compound; symmetry; case; theory; remark; result
LiTiVC14S4; P1; -; r²SCAN; the magnetic order is undecided; magnetic moment per atom 0.00 μB per atom
Y2CoSnO6; P31m; element: Sn; r2SCAN, initial state alone; -; "site-averaged Sn 3d5/2 BE (initial-state approximation) 485.86 eV; initial-state ΔE_B of Sn 3d5/2 (max − min over sites) 0.00 eV"
Ni3SnO5; Pm; -; r2SCAN+U+rVV10; -; magnetic moment per atom 0.00 μB per atom
tetragonal Ti5Co6Ni2Cu2In5; I-4m2; -; GGA-PBEsol; the magnetic order is undecided; "site magnetic moment (max.) 0.88 Bohr magnetons; magnetisation μ_0M 0.07 T; magnitude of the spin polarization at the Fermi level 3 %; min(E_non-FM) − E_FM -4 meV per magnetic atom"
monoclinic Bi2WO7; P2; -; r2SCAN+rVV10; -; computed minimum direct energy gap 1.20 eV
monoclinic Nd2TiVO6; P2/c; -; HSE; 4f levels left out; computed electronic band gap 1.57 eV
monoclinic Al2TaO5; P21/c; spin polarisation off; r²SCAN; -; enthalpy of formation -2.97 eV/atom
tetragonal Sr5Sn2Ge; I4/mcm; -; r²SCAN; -; computed electronic band gap 0.00 eV
monoclinic Ba3Mo4N8; Cm; spin polarisation off; r²SCAN; -; computed electronic band gap 0.00 eV
Ba6In4NOF25; Pm; start: r²SCAN; GW (G0W0@r2SCAN); -; computed electronic band gap 4.99 eV
Sr3WP4; P21/c; -; r²SCAN; -; "ρ 4.29 g/cm3; E_hull (compound itself excluded from the hull) 24 meV per atom; E_coh 4.38 eV/atom"
orthorhombic ScInSe3; F222; -; r2SCAN+rVV10; -; enthalpy of formation -1.27 eV/atom